formula & space group & case & method & result & lab value \\
\hline
Fe5GeSi2 & Cmcm, #63 & - & r²SCAN & formation energy -0.15 eV/atom & - \\
NaBaZnAlSe4 & P4/nbm, #125 & - & HSE & calculated least direct gap 3.10 eV & - \\
Ba6Mg19In4 & F-43m, #216 & - & BEEF-vdW & density 3.32 g/cm³; states at Fermi level 0.46 per eV per atom & - \\
Ba3SrZr2Nb2O12 & P-3 & - & r²SCAN & volume 14.9 Å³/atom & - \\
Ba16CaPt7O24 & Amm2 & - & HSE & volume 17.7 Å³/atom & - \\
MnCH3PO3·H2O & Pmn2_1, #31 & - & r²SCAN+U+rVV10 & volume 10.0 Å³/atom & - \\
CrB-type calcium monosilicide & - & - & r²SCAN & density 2.39 g/cm³; energy above competing phases -63 meV/atom; cohesive energy 3.99 eV/atom; states at Fermi level 0.37 per eV per atom & density 2.39 g/cm³ \\
NiGaSn & R-3m & - & r²SCAN, quasi-harmonic to first order & mean linear thermal expansion at 300 K by r2SCAN 15.3 10⁻⁶/K; mean linear thermal expansion from 300 to 1000 K by r2SCAN 16.0 10⁻⁶/K; mean Grüneisen parameter at 300 K by r2SCAN 2.04; thermal pressure coefficient at 300 K by r2SCAN 4.68 MPa/K & - \\
MgAs2O6 & P-31m, #162 & (10-12) facet & GGA-PBEsol & ionization potential 7.41 eV & - \\
Lu3CuSiSe7 & P6_3, #173 & As_Se defect & the study of a defect (r²SCAN, against HSE06's band edges) & defect's formation energy in mid-gap, under the growth that favours it 0.85 eV & - \\
Sr8Ca8Y7Ru8AsO48 & P1, #1 & - & r²SCAN & magnetic moment 0.00 μB/atom & - \\
TiP-type zirconium monoarsenide & - & - & r²SCAN & formation energy -1.33 eV/atom & - \\